Simulation summary

1. chalcopyrite BeSiAs2 [I-42d]: AMSET without the carriers' screening of phonons (r²SCAN's bands fitted to HSE06's, with spin-orbit coupling) share of polar phonons in the pure crystal's scattering of electrons at 900 K 80 %, ratio of the best axis's peak power factor with electrons at 900 K by AMSET to the worst axis's at that doping 1.3, peak power factor with electrons at 900 K by AMSET along the best axis 91.6 μW/(cm K²), conductivity with 10¹⁹ electrons per cm³ at 900 K by AMSET 138 S/cm, mobility with 10¹⁹ electrons per cm³ at 900 K by AMSET 86 cm²/(V s)
2. rock-salt MgS: AMSET without the carriers' screening of phonons (r²SCAN's bands fitted to HSE06's, with spin-orbit coupling) share of polar phonons in the pure crystal's scattering of electrons at 900 K 98 %, ratio of the best axis's peak power factor with electrons at 900 K by AMSET to the worst axis's at that doping 1.0, peak power factor with electrons at 900 K by AMSET along the best axis 8.7 μW/(cm K²), conductivity with 10¹⁹ electrons per cm³ at 900 K by AMSET 19 S/cm, mobility with 10¹⁹ electrons per cm³ at 900 K by AMSET 12 cm²/(V s)
3. La₆WO₁₂ [R-3, rhombohedral]: AMSET without the carriers' screening of phonons (r²SCAN's bands fitted to HSE06's, with spin-orbit coupling) share of polar phonons in the pure crystal's scattering of electrons at 900 K 71 %, ratio of the best axis's peak power factor with electrons at 900 K by AMSET to the worst axis's at that doping 1.5, peak power factor with electrons at 900 K by AMSET along the best axis 0.3 μW/(cm K²), conductivity with 10¹⁹ electrons per cm³ at 900 K by AMSET 0.00 S/cm, mobility with 10¹⁹ electrons per cm³ at 900 K by AMSET 0.0 cm²/(V s)
4. ScSb₃Te₆ [R-3m, rhombohedral]: AMSET without the carriers' screening of phonons (r²SCAN's bands fitted to HSE06's, with spin-orbit coupling) share of polar phonons in the pure crystal's scattering of electrons at 900 K 97 %, ratio of the best axis's peak power factor with electrons at 900 K by AMSET to the worst axis's at that doping 12.9, peak power factor with electrons at 900 K by AMSET along the best axis 28.6 μW/(cm K²), conductivity with 10¹⁹ electrons per cm³ at 900 K by AMSET 22 S/cm, mobility with 10¹⁹ electrons per cm³ at 900 K by AMSET 13 cm²/(V s)